Calculated properties

When a (010)-cut slab of calcium zirconate (CaZrO3) (thickness: approx. 10 Å, indexing: ordered cell) is calculated with DFT-HSE06, the calculated minimum direct energy gap is 2.750 eV.
We ran vdW-DF-C09 on a (010)-cut slab of CdTlSb (t ≈ 10 Å, outermost Tl atoms replaced with In) and found that its calculated minimum direct energy gap is 0.433 eV.